The neutral Cd_Pb defect in Pb2CdS3 in P-3m1 (24-site supercell, all Δμ = 0 relative to the elemental phases) was studied in SCAN (remark: doubtful: it includes the strain energy of another functional's geometry), where its energy of formation equals 0.10 eV.

Within hybrid DFT (HSE06), the neutral V_Sc defect (site 2 of 2) in Sc3In3Ga2N8 in P2/m (32-site supercell, all Δμ = 0 relative to the elemental phases) (remark: doubtful: it includes the strain energy of another functional's geometry) is found to have an energy of formation of 9.41 eV.

A neutral Pd-on-Mg antisite in Mg2PdGa8 in P4/mmm (33-atom cell, from the pure elements) was studied in hybrid DFT (HSE06) (remark: doubtful: it includes the strain energy of another functional's geometry), where its energy of formation equals -0.69 eV.

The neutral In_Bi defect in In2BiSbTe4 in P2/m (32-site supercell, all Δμ = 0 relative to the elemental phases) was studied in SOGGA (remark: doubtful), where its energy of formation equals -0.22 eV.